Computed values

formula, space group, system, functional, remark, defect formation energy [eV]
YCu2Ga2, I4/mmm, "neutral yttrium antisite on the gallium site (YGa), supercell size: 25 atoms, reference: pure elements", r2SCAN, -, 2.02
BaInO3, Pm-3m, "neutral Ba-on-In antisite, 35-atom cell, from the pure elements", HSE06, doubtful: it includes the strain energy of another functional's geometry, 0.64
TiV2Se6, -, "neutral vanadium vacancy defect (Va(V)) in a sheet, supercell size: 27 atoms, reference: pure elements", WC, doubtful: it includes the strain energy of another functional's geometry, 3.82
Ta8Nb5, P-1, "neutral tantalum antisite on the niobium site (TaNb) (site 3 of 3), in the tantalum-rich limit, using a cell of 26 atoms", MACE-MPA-0 (machine-learned potential), -, 0.00
Sn2SSe2Te, C2/m, "neutral native selenium interstitial (Se(i)), supercell size: 24 atoms, reference: pure elements", r2SCAN, -, 0.56
LaRuIn5, P4/mmm, "neutral La-on-In antisite (11-fold site), 28-atom cell, from the pure elements", PET-OMat-S (machine-learned potential), -, -0.01
YVN2, P63/mmc, "neutral yttrium vacancy defect (Va(Y)), supercell size: 32 atoms, reference: pure elements", LDA, doubtful: it includes the strain energy of another functional's geometry, 5.18
Pt2NiGe4, R-3m, "neutral Pt vacancy, 28-atom cell, from the pure elements", MS-PBEl, doubtful: it includes the strain energy of another functional's geometry, 2.04
Sr6Sn2O, P21/c, "neutral strontium vacancy defect (VSr) (site 2 of 3), supercell size: 36 atoms, reference: pure elements", r2SCAN, doubtful, 0.59
Pt2S2SeTe, P2/m, "neutral platinum vacancy defect (VPt) (next to 4 S and 2 Se), supercell size: 24 atoms, reference: pure elements", r2SCAN+rVV10, -, 3.12
Ga5AlAs2Sb4, Pmm2, "neutral copper interstitial defect (Cu(i)), supercell size: 24 atoms, reference: pure elements", HSE06, doubtful: it includes the strain energy of another functional's geometry, 1.51
In4Al3Sb7, Imm2, "neutral indium vacancy defect (VIn) (site 2 of 2), supercell size: 28 atoms, reference: pure elements", HSE06, doubtful: it includes the strain energy of another functional's geometry, 3.38
SrCuGaSi2, I-4m2, "neutral Cu-on-Si antisite, 25-atom cell, from the pure elements", r2SCAN+D4, -, 0.00
Y2PtAl, P4/mmm, "neutral platinum antisite on the aluminum site (PtAl), supercell size: 32 atoms, reference: pure elements", BLYP, doubtful: it includes the strain energy of another functional's geometry, -1.74
TiTaAlN, P-6m2, "neutral titanium antisite on the tantalum site (TiTa), supercell size: 32 atoms, reference: pure elements", r2SCAN+SOC, -, -1.23
ZrNi4Cu, F-43m, "neutral copper antisite on the zirconium site (CuZr), supercell size: 24 atoms, reference: pure elements", HSE06, doubtful: it includes the strain energy of another functional's geometry, 4.23